First-principles data

- gaseous ZnEtCl, name: chloro(ethyl)zinc: binary-encounter-Bethe (BEB) theory on Hartree-Fock orbitals with an ωB97M-V threshold (remark: not checked against measurements) maximum of the total ionization cross section σ_ion(E) for electron collisions 11.3 Å², electron energy E_max at peak ionization cross section 76 eV
- gaseous IrOF, name: fluorooxoiridium: binary-encounter-Bethe (BEB) theory on Hartree-Fock orbitals with an ωB97M-V threshold (remark: not checked against measurements; Hartree-Fock's electronic state may differ from DFT's) maximum of the total ionization cross section σ_ion(E) for electron collisions 6.72 Å², electron energy E_max at peak ionization cross section 96 eV
- gaseous SnF(OH)2, name: fluorodihydroxotin: binary-encounter-Bethe (BEB) theory on Hartree-Fock orbitals with an ωB97M-V threshold (remark: not checked against measurements) maximum of the total ionization cross section σ_ion(E) for electron collisions 7.46 Å², electron energy E_max at peak ionization cross section 92 eV
- gaseous InHI, name: hydridoiodoindium: binary-encounter-Bethe (BEB) theory on Hartree-Fock orbitals with an ωB97M-V threshold (remark: not checked against measurements) maximum of the total ionization cross section σ_ion(E) for electron collisions 10.1 Å², electron energy E_max at peak ionization cross section 57 eV
- gaseous VOF3, name: trifluorooxovanadium: binary-encounter-Bethe (BEB) theory on Hartree-Fock orbitals with an ωB97M-V threshold (remark: not checked against measurements; Hartree-Fock's electronic state may differ from DFT's) maximum of the total ionization cross section σ_ion(E) for electron collisions 6.65 Å², electron energy E_max at peak ionization cross section 122 eV
- gaseous Rh(Me-amd)(CO), name: carbonyl(N,N'-dimethylacetamidinato)rhodium: binary-encounter-Bethe (BEB) theory on Hartree-Fock orbitals with an ωB97M-V threshold (remark: not checked against measurements; Hartree-Fock's electronic state may differ from DFT's) maximum of the total ionization cross section σ_ion(E) for electron collisions 22.5 Å², electron energy E_max at peak ionization cross section 80 eV
- gaseous MoCl2(PMe3), name: dichloro(trimethylphosphine)molybdenum: binary-encounter-Bethe (BEB) theory on Hartree-Fock orbitals with an ωB97M-V threshold (remark: not checked against measurements; Hartree-Fock's electronic state may differ from DFT's) maximum of the total ionization cross section σ_ion(E) for electron collisions 23.3 Å², electron energy E_max at peak ionization cross section 70 eV
- gaseous BHCl2, name: dichloroborane: binary-encounter-Bethe (BEB) theory on Hartree-Fock orbitals with an ωB97M-V threshold (remark: not checked against measurements) maximum of the total ionization cross section σ_ion(E) for electron collisions 8.21 Å², electron energy E_max at peak ionization cross section 71 eV
- gaseous InMe2(NHtBu), name: (tert-butylamido)dimethylindium: binary-encounter-Bethe (BEB) theory on Hartree-Fock orbitals with an ωB97M-V threshold (remark: not checked against measurements) maximum of the total ionization cross section σ_ion(E) for electron collisions 23.2 Å², electron energy E_max at peak ionization cross section 76 eV
- gaseous W(CO)5(CNMe), name: pentacarbonyl(methyl isocyanide)tungsten: binary-encounter-Bethe (BEB) theory on Hartree-Fock orbitals with an ωB97M-V threshold (remark: not checked against measurements; its ionization threshold is unsure; Hartree-Fock's electronic state may differ from DFT's) maximum of the total ionization cross section σ_ion(E) for electron collisions 24.6 Å², electron energy E_max at peak ionization cross section 85 eV
- gaseous NF2Cl, name: chlorodifluoroamine: binary-encounter-Bethe (BEB) theory on Hartree-Fock orbitals with an ωB97M-V threshold (remark: not checked against measurements) maximum of the total ionization cross section σ_ion(E) for electron collisions 6.19 Å², electron energy E_max at peak ionization cross section 100 eV
- gaseous GaMe2(OSiMe3), name: dimethyl(trimethylsiloxo)gallium: binary-encounter-Bethe (BEB) theory on Hartree-Fock orbitals with an ωB97M-V threshold (remark: not checked against measurements) maximum of the total ionization cross section σ_ion(E) for electron collisions 21.7 Å², electron energy E_max at peak ionization cross section 76 eV
- gaseous BCl2(acac), name: (acetylacetonato)dichloroborane: binary-encounter-Bethe (BEB) theory on Hartree-Fock orbitals with an ωB97M-V threshold (remark: not checked against measurements) maximum of the total ionization cross section σ_ion(E) for electron collisions 20.7 Å², electron energy E_max at peak ionization cross section 79 eV
- gaseous SeO(OH), name: hydroxooxoselenium: binary-encounter-Bethe (BEB) theory on Hartree-Fock orbitals with an ωB97M-V threshold (remark: not checked against measurements) maximum of the total ionization cross section σ_ion(E) for electron collisions 6.31 Å², electron energy E_max at peak ionization cross section 86 eV
- gaseous TiF2(OH)2, name: difluorodihydroxotitanium: binary-encounter-Bethe (BEB) theory on Hartree-Fock orbitals with an ωB97M-V threshold (remark: not checked against measurements; Hartree-Fock's electronic state may differ from DFT's) maximum of the total ionization cross section σ_ion(E) for electron collisions 8.18 Å², electron energy E_max at peak ionization cross section 109 eV
- gaseous VF, name: vanadium monofluoride: binary-encounter-Bethe (BEB) theory on Hartree-Fock orbitals with an ωB97M-V threshold (remark: not checked against measurements; Hartree-Fock's electronic state may differ from DFT's) maximum of the total ionization cross section σ_ion(E) for electron collisions 4.83 Å², electron energy E_max at peak ionization cross section 82 eV